{"compound": "In₃Se₂", "space_group": "R3̄m, No. 166", "method": "DFT-PBEsol", "N(E) within ~0.2 eV of EF [states/eV per atom]": 0.290}
{"compound": "Mg₃Pt₂Ga₄", "space_group": "C2/m, No. 12", "method": "OFR2", "N(E) within ~0.2 eV of EF [states/eV per atom]": 0.268}
{"compound": "C54 TiSi2", "space_group": "Fddd", "system": "+1.5% shear strain between [100] and [001]", "method": "DFT-r2SCAN", "N(E) within ~0.2 eV of EF [states/eV per atom]": 0.345, "energy relative to the unstrained structure [meV/atom]": 1.231, "shear component of the stress tensor [GPa]": 1.824}
{"compound": "Pd₇Pb", "space_group": "Fm3̄m, No. 225", "system": "at 8 GPa", "method": "BEEF-vdW", "N(E) within ~0.2 eV of EF [states/eV per atom]": 1.264}
{"compound": "PtLi₇", "space_group": "Fm3̄m, No. 225", "system": "(001) in-plane biaxial strain of +3%", "method": "DFT-PBEsol", "remark": "doubtful: the k-mesh, or the interpolation on it, may be too coarse", "N(E) within ~0.2 eV of EF [states/eV per atom]": 0.364}
{"compound": "AuAl", "space_group": "P21/m", "system": "+0.5% uniaxial strain along [001]", "method": "DFT-r2SCAN", "N(E) within ~0.2 eV of EF [states/eV per atom]": 0.218}
{"compound": "InGeP", "space_group": "R3m", "method": "MS1", "N(E) within ~0.2 eV of EF [states/eV per atom]": 0.288, "average electron speed at the Fermi level [10⁵ m/s]": 8.485}
{"compound": "CoNi₃Si₄", "space_group": "R3, No. 146", "system": "(112̄0) in-plane biaxial strain of +1%", "method": "DFT-PBEsol", "N(E) within ~0.2 eV of EF [states/eV per atom]": 0.288, "energy relative to the unstrained structure [meV/atom]": 2.216, "average in-plane stress (tensile positive) [GPa]": 3.142}